Calculated properties

r2SCAN+rVV10 predicts that rearranged fluorinated rutile TiO2(110) with F at terminal and bridging sites, after HF adsorption to a coverage of 3.5 nm⁻² (1.15 nm² surface cell) (remark: a rebuilt layer, which a real surface needn't reach; sensitive to the slab's thickness) has a mean net atomic charge (Bader) of added F with 1 Ti neighbours of -0.64 e and a mean F-Ti bond length for added F bonded to 1 Ti of 1.799 angstrom.
r2SCAN+rVV10 predicts that the hydroxylated monoclinic HfO2(001) surface bearing 7.6 bridging OH/nm², after 1.9 OH/nm² were substituted by Cl (1.05 nm² surface cell) has a mean net atomic charge (Bader) of added Cl with 1 Hf neighbours of -0.71 e and a mean Cl-Hf bond length for added Cl bonded to 1 Hf of 2.504 angstrom.
r2SCAN+rVV10 predicts that a rearranged form of amorphous Si3N4 with NH2 and NH, after adsorbing 1.7 HF per nm² (1.16 nm² cell) (remark: a rebuilt layer, which a real surface needn't reach; one patch of a glass that a learned potential made) has a mean net atomic charge (Bader) of added F with 1 Si neighbours of -0.89 e and a mean F-Si bond length for added F bonded to 1 Si of 1.605 angstrom.
r2SCAN+rVV10 predicts that initially bare Si0.5Ge0.5(100), with buckled dimers (p(2×2)), after adsorbing 6.5 HF per nm² (1.23 nm² surface cell) (remark: a rebuilt layer, which a real surface needn't reach; one random arrangement of the alloy) has a mean net atomic charge (Bader) of added H with 1 Ge neighbours of -0.27 e and a mean H-Ge bond length for added H bonded to 1 Ge of 1.527 angstrom.
r2SCAN+rVV10 gives initially bare Al(111), after adsorbing 1.2 F per nm² (0.83 nm² cell) a mean net atomic charge (Bader) of added F with 1 Al neighbours of -0.91 e and a mean F-Al bond length for added F bonded to 1 Al of 1.683 angstrom.
r2SCAN+rVV10 predicts that S-covered Mo(110) at a coverage of 10.7 S atoms/nm², starting from the clean surface (0.84 nm² surface cell) has a mean net atomic charge (Bader) of added S with 3 Mo neighbours of -0.66 e and a mean S-Mo bond length for added S bonded to 3 Mo of 2.378 angstrom.
r2SCAN+rVV10 predicts that a rearranged form of amorphous InGaZnO4 with OH, after adsorbing 3.4 HCl per nm² (1.16 nm² cell) (remark: a rebuilt layer, which a real surface needn't reach; one patch of a glass that a learned potential made) has a mean net atomic charge (Bader) of added Cl with 1 Zn neighbours of -0.69 e and a mean Cl-Zn bond length for added Cl bonded to 1 Zn of 2.282 angstrom.
r2SCAN+rVV10 predicts that initially bare RuAl(110), after adsorbing 4.0 O per nm² (1.00 nm² cell) (remark: r2SCAN+rVV10's magnetism here may be an artefact; this coverage is unstable against its neighbours, or a lower structure was missed) has a mean Bader charge (added O bonded to 2 Al and 2 Ru) of -1.48 e, a mean O-Ru bond length (added O bonded to 2 Al and 2 Ru) of 2.332 Å and a mean O-Al bond length (added O bonded to 2 Al and 2 Ru) of 1.814 Å.
r2SCAN+rVV10 predicts that HCl-modified wurtzite ZnO(10-10) (8.9 molecules/nm² adsorbed on the clean surface) (1.34 nm² surface cell) (remark: a rebuilt layer, which a real surface needn't reach) has a mean net atomic charge (Bader) of added Cl with 2 Zn neighbours of -0.59 e and a mean Cl-Zn bond length for added Cl bonded to 2 Zn of 2.270 angstrom.
r2SCAN+rVV10 predicts that I-covered Ag(111) at a coverage of 10.4 I atoms/nm², starting from the clean surface (0.86 nm² surface cell) (remark: a rebuilt layer, which a real surface needn't reach) has a mean net atomic charge (Bader) of added I with 4 Ag neighbours of -0.30 e and a mean I-Ag bond length for added I bonded to 4 Ag of 2.997 angstrom.
r2SCAN+rVV10 predicts that hydroxylated rutile SnO2(110), with 4.7 terminal OH and 4.7 bridging OH per nm², after adsorbing 6.2 HF per nm² (1.29 nm² surface cell) (remark: sensitive to the slab's thickness) has a mean net atomic charge (Bader) of added H with 1 O neighbours of 0.64 e and a mean H-O bond length for added H bonded to 1 O of 0.976 angstrom.
r2SCAN+rVV10 predicts that F/AlN(10-10) with 2.2 F atoms nm⁻² adsorbed on the originally clean surface (0.93 nm² surface cell) has a mean net atomic charge (Bader) of added F with 1 Al neighbours of -0.89 e and a mean F-Al bond length for added F bonded to 1 Al of 1.662 angstrom.
r2SCAN+rVV10 gives Si(111), with one H on each top Si atom, after replacing 7.8 H per nm² by F (1.15 nm² cell) a mean net atomic charge (Bader) of added F with 1 Si neighbours of -0.86 e and a mean F-Si bond length for added F bonded to 1 Si of 1.602 angstrom.
r2SCAN+rVV10 predicts that initially bare Ge(100), with buckled dimers (p(2×2)), after adsorbing 0.8 O per nm² (1.28 nm² cell) (remark: a rebuilt layer, which a real surface needn't reach) has a mean net atomic charge (Bader) of added O with 2 Ge neighbours of -1.25 e and a mean O-Ge bond length for added O bonded to 2 Ge of 1.794 angstrom.
r2SCAN+rVV10 gives initially bare Ru(10-10), after adsorbing 6.5 O per nm² (0.92 nm² cell) (remark: r2SCAN+rVV10's magnetism here may be an artefact) a mean net atomic charge (Bader) of added O with 3 Ru neighbours of -0.87 e and a mean O-Ru bond length for added O bonded to 3 Ru of 2.008 angstrom.
r2SCAN+rVV10 gives initially bare amorphous Al2O3, after adsorbing 14.4 HF per nm² (1.11 nm² cell) (remark: a rebuilt layer, which a real surface needn't reach; one patch of a glass that a learned potential made; the slab may be too thin) a mean net atomic charge (Bader) of added H with 1 O neighbours of 0.64 e and a mean H-O bond length for added H bonded to 1 O of 0.978 angstrom.